First-principles data

monoclinic hafnium(IV) oxide, Ti on the Hf site next to Sn on the Hf site, charge -1, spin 1/2, about C1 symmetry, nucleus: O with 1 Hf at 2.01 Å, 1 Ti at 2.04 Å and 1 Sn at 2.08 Å, 2.04 Å from the atom with the most spin; r2SCAN on HSE06 geometries (remark: in a test radical the isotropic part was over 25% off the all-electron value); isotropic ¹⁷O hyperfine coupling a 2.94 MHz; axial ¹⁷O hyperfine coupling b (A∥ = a + 2b) -1.49 MHz